DFT results

Crystal; Functional; Remark; Conduction band discontinuity ΔEc (positive if higher in the top layer) [eV]
2D heterostructure WSSe/ZrS₂; r2SCAN+rVV10 with HSE06 band edges; -; 1.63
2D heterostructure MoS₂/PtSTe; r2SCAN+rVV10 with HSE06 band edges; -; -0.294
2D heterostructure PtSe₂/MoS₂; r2SCAN+rVV10 with HSE06 band edges; -; 0.0257
2D heterostructure BiOBr/CdI₂; r2SCAN+rVV10 with HSE06 band edges; -; -1.31
2D heterostructure HfS₂/MoSeS; r2SCAN+rVV10 with HSE06 band edges; -; -0.505
2D heterostructure MoTeSe/WSeS; r2SCAN+rVV10 with HSE06 band edges; -; -0.189
2D heterostructure SiH/InSe; r2SCAN+rVV10 with HSE06 band edges; -; 1.44
2D heterostructure MoO₃/PdS₂; r2SCAN+rVV10 with HSE06 band edges; unreliable, as it has next to no gap; -1.35
MgPSe3 on ZrSSe; r2SCAN+rVV10 with HSE06 band edges; -; 1.35
2D heterostructure SnSe₂/WSSe; r2SCAN+rVV10 with HSE06 band edges; unreliable, as it has next to no gap; -1.70
2D heterostructure MoTe₂/PtSeS; r2SCAN+rVV10 with HSE06 band edges; -; 0.698
2D heterostructure MoO₃/PdSe₂; r2SCAN+rVV10 with HSE06 band edges; unreliable, as it has next to no gap; -1.48
2D heterostructure WSeS/WS₂; r2SCAN+rVV10 with HSE06 band edges; -; -0.193
2D heterostructure PtTeS/MoTe₂; r2SCAN+rVV10 with HSE06 band edges; unreliable, as it has next to no gap; -1.16
Sb2Te3 on GeH; r2SCAN+rVV10 with HSE06 band edges; -; -1.29
2D heterostructure PtSeTe/WSe₂; r2SCAN+rVV10 with HSE06 band edges; -; -0.197
2D heterostructure MoSeTe/PdSe₂; r2SCAN+rVV10 with HSE06 band edges; -; 0.202
PtS2 on MoSSe; r2SCAN+rVV10 with HSE06 band edges; -; -0.557
ZrSSe on PtTeS; r2SCAN+rVV10 with HSE06 band edges; -; 0.274
InSe on GaS; r2SCAN+rVV10 with HSE06 band edges; -; -0.528
2D heterostructure WSeTe/PtSSe; r2SCAN+rVV10 with HSE06 band edges; -; 0.623
2D heterostructure ZrS₃/Bi₂Te₃; r2SCAN+rVV10 with HSE06 band edges; -; 0.418
2D heterostructure PdS₂/MoTeS; r2SCAN+rVV10 with HSE06 band edges; -; 0.700
2D heterostructure BiOBr/WSi₂N₄; r2SCAN+rVV10 with HSE06 band edges; -; -1.93